Crystal; Space group; Case; Method; Result; observed
RbYS2; R-3m, #166; +2% biaxial strain in the (11-20) plane; DFT-PBE; out-of-plane strain normal to (11-20) -1.000 %; -
Te; Pm-3m; started as C2/m; rVV10; "density of electronic states g(E) within roughly 0.2 eV on either side of the Fermi level 0.601 states/eV per atom; Fermi velocity averaged over the Fermi surface 15.31 10⁵ m/s"; -
NiWO4; P2/c, #13; -; DFT-PBEsol; calculated band gap 0.33 eV; band gap = 2.97 eV (wolframite)
ordered Ta0.5Nb0.5N; Pmma, #51; -; DFT-PBE; density of electronic states g(E) within roughly 0.2 eV on either side of the Fermi level 0.191 states/eV per atom; -